Computed values

We ran G₀W₀@r²SCAN on InAl2N3 [Cmc21] and found that its calculated smallest vertical QP gap minus fundamental QP gap (G₀W₀ without e–h interaction) is 0.00 eV. When Ga<sub>5</sub>O<sub>6</sub>N [P6<sub>3</sub>mc] is calculated with G₀W₀@r²SCAN, the calculated smallest vertical QP gap minus fundamental QP gap (G₀W₀ without e–h interaction) is 0.00 eV. When Sc<sub>2</sub>S<sub>3</sub> [Fddd] is calculated with G₀W₀@r²SCAN, the calculated smallest vertical QP gap minus fundamental QP gap (G₀W₀ without e–h interaction) is 0.03 eV. When KTmZrSe<sub>4</sub> [Pnma] is calculated with G₀W₀@r²SCAN (remark: 4f levels left out), the calculated smallest vertical QP gap minus fundamental QP gap (G₀W₀ without e–h interaction) is 0.00 eV.